Compound & Case & Theory & Remark & ⁷¹Ga quadrupolar coupling constant C_Q [MHz] \\
\hline
InGaZnO$_{4}$ quenched into the amorphous state at 270 K ps⁻¹ & Ga atom (bonded to 5 O at 1.86 to 2.08 Å), non-defective cell, melt-quench realization 1 & HSE06 on r2SCAN geometries & such values missed their lab check; a learned potential made the glass & 17.2 \\